Calculated properties

La2Au4AgAl in R-3m was studied in optB86b-vdW, where its D(E) averaged from about 0.2 eV below to about 0.2 eV above E_F equals 0.512 states/eV per atom.